| Compound | System | Theory | Remark | Result |
|---|---|---|---|---|
| wurtzite CdSe (P63mc) with Cl on 2.78% of the Se sites (4.9×10²⁰ cm⁻³) | periodic array of neutral dopants, at the undoped r2SCAN+rVV10 lattice, no spin-orbit coupling | DFT (r2SCAN) | the same calculation in HSE06 missed its lab check | Fermi energy EF above the valence-band maximum (VBM) 2.160 eV; doping-induced increase in optical bandgap 1.184 eV; electron optical effective mass 0.338 m₀; unscreened Drude plasma energy 1.41 eV |
| Sn-substituted cubic BN (F-43m) ([Sn] = 5.3×10²¹ cm⁻³, 6.25% of B sites) | regularly spaced neutral dopants, constrained to the pristine r2SCAN cell, no SO coupling | TASK on r²SCAN geometries | the same calculation in HSE06 missed its lab check; the Fermi level is uncertain | Fermi energy EF above the valence-band maximum (VBM) 6.038 eV |
| α-Ga₂O₃:F (R-3c) with F_O on 4.17% of O sites, 2.6×10²¹ cm⁻³ | regularly spaced neutral dopants, constrained to the pristine r2SCAN cell, no SO coupling | TASK on r²SCAN geometries | the same calculation in HSE06 missed its lab check | Fermi energy EF above the valence-band maximum (VBM) 6.152 eV; electron optical effective mass 0.538 m₀; unscreened Drude plasma energy 2.58 eV |
| α-Ga₂O₃ (R-3c) doped with F on 1.04% of the O sites (6.5×10²⁰ cm⁻³) | regularly spaced neutral dopants, constrained to the pristine r2SCAN cell, no SO coupling | DFT (r2SCAN) | the same calculation in HSE06 missed its lab check | Fermi energy EF above the valence-band maximum (VBM) 4.358 eV; electron optical effective mass 0.374 m₀; unscreened Drude plasma energy 1.55 eV |
| Cl-substituted cubic SrTiO₃ (Pm-3m) ([Cl] = 1.0×10²¹ cm⁻³, 2.08% of O sites) | regularly spaced neutral dopants, constrained to the pristine r2SCAN cell, no SO coupling | DFT (r2SCAN) | the same calculation in HSE06 missed its lab check; forms that distort the whole host were lower | Fermi energy EF above the valence-band maximum (VBM) 2.544 eV; electron optical effective mass 0.744 m₀; unscreened Drude plasma energy 1.39 eV |
| GaAlAs2 (P-4m2) with Si on 3.12% of the Ga sites (3.4×10²⁰ cm⁻³) | ordered alloy, periodic array of neutral dopants, at the undoped r2SCAN lattice, no spin-orbit coupling | LAK on r²SCAN geometries | the same calculation in HSE06 missed its lab check; the band is ill-defined at some k-points; the sampled k-points may miss some valleys | Fermi energy EF above the valence-band maximum (VBM) 2.057 eV; doping-induced increase in optical bandgap 0.115 eV; electron optical effective mass 0.317 m₀; unscreened Drude plasma energy 1.22 eV |
| selenium-doped AlAs (F-43m) with a dopant concentration of 3.4×10²⁰ atoms/cm³ (1.56% of the arsenic replaced) | regularly spaced neutral dopants, constrained to the pristine r2SCAN cell, no SO coupling | LAK on r²SCAN geometries | the same calculation in HSE06 missed its lab check | Fermi energy EF above the valence-band maximum (VBM) 2.357 eV; electron optical effective mass 0.404 m₀; unscreened Drude plasma energy 1.08 eV |
| tellurium-doped BAs (F-43m) with a dopant concentration of 5.7×10²⁰ atoms/cm³ (1.56% of the arsenic replaced) | regularly spaced neutral dopants, constrained to the pristine r2SCAN cell, no SO coupling | DFT (r2SCAN) | the same calculation in HSE06 missed its lab check | Fermi energy EF above the valence-band maximum (VBM) 1.527 eV; electron optical effective mass 0.333 m₀; unscreened Drude plasma energy 1.54 eV |